## SnPb₄Ge₅ in R3m
DFT-r2SCAN results
density of states within about 0.2 eV of the Fermi energy: 0.120 states/eV per atom

## GaAl3N3P in Cm, +3% biaxial strain in the (010) plane
HISS results
remark: doubtful
computed minimum direct energy gap: 0.494 eV

## MnAlF₅ in Immm, +0.8% biaxial strain in the (100) plane
CHGNet 0.3.0 (machine-learned potential) results
strain energy E_s: 0.848 meV atom⁻¹
average in-plane normal stress (+ tensile, − compressive): 1.281 GPa

## Al3GaS4Te2 in Cm
DFT-PBEsol results
K_0: 28 GPa

## TaIr in Pnma
PET-OMat-S (machine-learned potential) results
remark: without LO-TO splitting
highest phonon wavenumber at q = 0 (without LO–TO splitting): 190 cm-1

## MoSiGe in P3₂12, at 9 GPa
EV93 results
remark: doubtful: the gap is so narrow that the bands may be crossed or inverted
computed minimum direct energy gap: 0.526 eV

## ScGe₂ in Cmcm, +1.2% uniaxial strain along [001]
PET-OMAD-S (machine-learned potential) results
lowest Γ-point phonon frequency excluding acoustic modes (imaginary reported as negative): 77.26 cm-1

## Ca4ZnO5 in I4, +3.6% shear strain between [001] and [110]
rigid-ion Morse (force field) results
remark: without LO-TO splitting
highest phonon wavenumber at q = 0 (without LO–TO splitting): 564 cm-1